When MoSi₄Ti₃ in Pmmm is calculated with r²SCAN, the electronic DOS in a window of about ±0.2 eV centered on the Fermi energy is 0.545 states/eV per atom.